crystal, space group, system, functional, remark, A(¹³C) principal value (smallest in magnitude) [MHz], principal ¹³C hyperfine coupling constant of intermediate magnitude [MHz], ¹³C hyperfine principal value Azz (largest in magnitude) [MHz], part of the ¹³C hyperfine constant a_iso due to core-electron spin polarization [MHz]
4H-SiC, -, "P substituting for Si complexed with O at an interstitial site, 4H polytype, charge 0, spin 1/2, on the hexagonal site of Si, about Cs symmetry, nucleus: C with 1 P at 1.81 Å and 3 Si at 1.90 Å, 1.81 Å from the atom with the most spin, mean of 2 alike", HSE06, this charge is never the stable one, 53.0, 53.7, 63.3, -1.43
C, Fd-3m, "Mg on C's site, charge +1, spin 3/2, about Td symmetry, nucleus: C with 4 C at 1.54 to 1.55 Å, 2.54 Å from the atom with the most spin, mean of 12 alike", HSE06, -, 1.56, 2.61, 2.82, -0.57